Calculated properties

Compound & Symmetry & Theory & Average distance from the P site to its 5 nearest neighbors [Å] \\
\hline
MgP₂O₆ & No. 12 & r2SCAN & 1.663 \\
InPS₃ & No. 12 & r2SCAN+D3(BJ) & 2.455 \\